Computed values

According to DFT-r2SCAN, ordered Ba0.5Sr1.5Zn (space group P4mm) has a DOS within ~0.2 eV of E_F of 0.826 states/eV per atom.
At the r²SCAN+SOC level, TiPtGa (space group P63/mmc) shows a DOS within ~0.2 eV of E_F of 0.564 states/eV per atom.
According to DFT-PBEsol, YPd2Zn (space group Fm-3m) has a DOS within ~0.2 eV of E_F of 0.551 states/eV per atom, a Fermi-surface average of v_F of 6.732 10⁵ m/s, an orientationally averaged unscreened plasma frequency of 6.592 eV and a direction-averaged resistivity scaling figure of merit (ρ_0λ) of 8.567 10⁻¹⁶ Ω m².
At the DFT-r2SCAN level, V2MoCr (space group Fm-3m) shows a DOS within ~0.2 eV of E_F of 0.843 states/eV per atom and a Fermi-surface average of v_F of 5.143 10⁵ m/s.
At the r²SCAN+rVV10 level, ScCo2B2 (space group Fddd) shows a DOS within ~0.2 eV of E_F of 0.504 states/eV per atom.
At the MGGAC level, ZrCuSn (space group P63mc) (+1% biaxial strain in the (0001) plane) shows a DOS within ~0.2 eV of E_F of 0.336 states/eV per atom.
According to DFT (LDA), cobalt aluminide (CoAl) (space group Pmmn) has a DOS within ~0.2 eV of E_F of 0.875 states/eV per atom, a Fermi-surface average of v_F of 2.060 10⁵ m/s and a highest spin magnetic moment among all atomic sites of 0.000 μB.
At the DFT (LDA) level, YPdAlSi2 (space group I-4m2) shows a DOS within ~0.2 eV of E_F of 0.311 states/eV per atom.